Calculated properties

| Crystal | Symmetry | Theory | Result |
|---|---|---|---|
| orthorhombic AuRbTe | Pmma, #51 | PBE | mass per unit volume 5.85 g cm⁻³; ΔE vs. competing phases -100 meV/atom; cohesive energy 2.77 eV/atom |
| ScMg2Cu | Cmcm | r²SCAN | formation enthalpy -0.11 eV/atom |